With DFT-HSE06, we obtain for C interstitial defect in the vicinity of the nitrided SiO2/4H-SiC{0001} polar-face interface (0.6 Å into the amorphous SiO2 from interface 2, the C face, (000-1), of 4H-SiC against nitrided SiO2, bonded to 1 C + 1 O at charge +2, bonded to 1 C + 1 O + 1 Si at charge -2) (remark: one site in one model; a metastable level; includes a wider rearrangement of the stack; this method missed its lab check) a +2/+1 trap level above the valence band edge of 4H-SiC of 0.59 eV, a (+2/+1) level below EC of 4H-SiC of 2.54 eV, a thermodynamic transition level ε(+2/+1) relative to the valence band maximum of amorphous SiO2 of 2.87 eV and a trap depth below the conduction band of amorphous SiO2, +2/+1 transition of 4.61 eV.
With TASK, we obtain for interstitial O near the interface of Al2O3 on 4H-SiC(0001) (5.2 Å into the amorphous Al2O3 from interface 2, the C face, (000-1), of 4H-SiC against Al2O3, bonded to 2 Al at charge 0, bonded to 3 Al at charge -2) (remark: one site in one model; one charge is only metastable; its depth differs with its charge; the same calculation in HSE06 missed its lab check) a -1/-2 trap level above the valence band edge of 4H-SiC of -0.67 eV.